First-principles data

Crystal  Symmetry  System  lab value  Functional  Remark  Result
Hg2GeSiAs4  P1  -  -  PBEsol  -  volume per atom 24.9 A^3/atom
RhLiCs2F6  P-3m1  +2% uniaxial strain along [11-20]  -  WC  doubtful  electron effective mass 7.36 mₑ
Cu3V  P6_3/mmc  -  -  LDA  doubtful: it includes the strain energy of another functional's geometry  enthalpy of formation 0.26 eV/atom
NiCuO2  Pmmm  +0.5% uniaxial strain along [010]  NiCuO2 (phase not stated): band gap 2.4 eV (sol-gel film on p-Si)  r2SCAN  -  calculated bandgap energy 0.00 eV
WCu  Pmma  -  -  HSE06  -  volume per atom 13.9 A^3/atom
silver tetracyanoborate  P-43m  -0.8% uniaxial strain along [001]  unstrained AgBC4N4 (cubic, P-43m): density 1.964 g/cm³ (X-ray density)  HSE06  -  ρ_calc 1.913 g/cm^3; mean NN distance 1.306 Å; distance from carbon to the closest atom in its first coordination shell 1.151 Å; longest center-to-vertex distance in the C coordination polyhedron 1.151 Å; average Poisson strain 0.374 %
CsCl-type GaCo  -  at 20 GPa  GaCo (CsCl type, Pm-3m) at ambient pressure: a = 2.88 Å  r2SCAN  -  a-axis lattice constant 2.767 Å; ρ_calc 10.08 g/cm^3; mean NN distance 2.397 Å; distance from gallium to the closest atom in its first coordination shell 2.397 Å; longest center-to-vertex distance in the Ga coordination polyhedron 2.397 Å; ΔV/V_0 -7.868 %
InHfTi  P4/nmm  -  -  MACE-MPA-0 (machine-learned potential)  -  G_Hill 23.90 GPa; Hill Young's modulus E_H 66.24 GPa; stiffness matrix element C11 107.6 GPa; stiffness matrix element C12 97.22 GPa; stiffness matrix element C13 62.97 GPa; stiffness matrix element C33 226.3 GPa
AuCuBi2O2S2  P-4m2  -  -  HSE06+D3(BJ)  -  calculated bandgap energy 1.15 eV
Ge2Se3  Pnma  -  -  r2SCAN+rVV10  -  enthalpy of formation -0.18 eV/atom
dinickel boride  P6_3/mmc  -  -  PBEsol  -  lowest Γ-point phonon frequency excluding acoustic modes (imaginary reported as negative) 83.41 cm-1
Zr2HfSSe5  P3m1  -  -  HSE06+D3(BJ)  -  calculated bandgap energy 1.10 eV
CsScS2  P63/mmc  -  -  vdW-DF3-opt2  -  volume per atom 25.2 A^3/atom
Sn2TaS3Se3  P3m1  -  -  r2SCAN+rVV10  -  density of states N(E) averaged over approximately E_F ± 0.2 eV 0.258 states/eV per atom
AuAgK2Se2  P-6m2  -  -  MACE-MPA-0 (machine-learned potential)  -  volume per atom 28.8 A^3/atom
SnNbSSe3  Cm  -  -  r2SCAN+rVV10  -  ρ_calc 5.456 g/cm^3; mean NN distance 2.546 Å; a-axis lattice constant 13.63 Å; cell parameter along the b axis 3.668 Å; length of lattice vector c 6.662 Å; angle between the a and c axes of the conventional cell 118.6 degrees
NiFeCaSi2  I-4m2  -  -  SevenNet-0 (machine-learned potential)  -  volume per atom 15.4 A^3/atom
NbPbBaNaO6  F-43m  -  -  PBEsol  without LO-TO splitting  maximum zone-center phonon frequency (no LO-TO splitting) 809 cm-1
Sn2PbBaO6  P4/mmm  -  -  revTPSS  doubtful: it includes the strain energy of another functional's geometry  enthalpy of formation -1.85 eV/atom
Ga13C2  R-3m  -  -  PET-OMat-S (machine-learned potential)  -  volume per atom 20.5 A^3/atom
Pd4SrO8  R-3m  on the lattice of SrNi4O8  -  WC  doubtful: the cells may be in different spin or electronic states, so their differences needn't come from the stated change  density of states N(E) averaged over approximately E_F ± 0.4 eV 0.723 states/eV per atom
GeCO4  I-4  -  -  CAM-B3LYP  -  calculated E_g (direct) 10.69 eV; median energy of optical excitations 17.76 eV
WAlN3  Pmc2_1  -  -  SG4  -  E_onset (α = 10 μm⁻¹) 1.845 eV; R(589 nm) 29.39 %; index of refraction at 589 nm 3.101; extinction coefficient at 589 nm 0.865; index of refraction at 193 nm 2.196; extinction coefficient at 193 nm 1.549
L12 Pt3V  -  +3% biaxial strain in the (001) plane  unstrained Pt3V (phase not stated): ordered moment 1 μB (for V, 1.7 K, atomically ordered)  LDA (VWN)  -  density of states N(E) averaged over approximately E_F ± 0.2 eV 1.121 states/eV per atom; near-E_F spin polarization 74.23 %; largest on-site spin moment 1.325 Bohr magnetons